Calculated properties

formula & space group & system & functional & remark & isotropic ¹⁴N hyperfine coupling a [MHz] & axial ¹⁴N hyperfine coupling b (A∥ = a + 2b) [MHz] \\
\hline
wurtzite AlN & P63mc & K on Al's site, charge +1, spin 3/2, about C3v symmetry, nucleus: N with 3 Al at 1.89 to 1.91 Å and 1 K at 2.33 Å, with the most spin, mean of 3 alike & r2SCAN on HSE06 geometries & a state with opposed spins is lower; the ground state is unsure; in a test radical the isotropic part was over 25% off the all-electron value & 15.0 & 12.3 \\